Calculated properties

When Cl at a vacancy of Cu near Cu on Al's site in Cu₂Al₃ (P3̄m1) (replacing one 1a Al atom) is calculated with RPBE (remark: not checked against measurements), the formation energy relative to that of off-center Cl on Al's site, at the 1a Al site is -0.29 eV.